First-principles data

Crystal	Space group	Case	Method	Remark	Result
Sn2CdBeAs4	I-42m	-	HSE	doubtful	CBM effective mass 0.06 m0
CuCd4	I4/mmm	-	HSE12	-	calculated electronic band gap 0.00 eV
W3N	P6322	on the lattice of Ti3N	GGA-PBEsol	-	phonon resistivity ρph perpendicular to c at T = 300 K 58.81 micro-ohm cm; phonon-induced electrical resistivity in the c direction at 300 K 52.16 micro-ohm cm; electron-phonon coupling constant λ 0.882; electron mean free path at 300 K 2.401 nm
ordered Sr0.75Ca0.25O	Pm-3m	+0.5% uniaxial strain along [001]	r²SCAN	without LO-TO splitting	highest phonon wavenumber at q = 0 (without LO–TO splitting) 348 cm-1